Calculated properties

Compound; System; Functional; Average internal structural parameter u
wurtzite-type GaN with indium substituted on 8.33% of the cation sites; (0001) film at -1% biaxial strain, one quasi-random Ga44In4N48 cell; r²SCAN+rVV10; 0.3744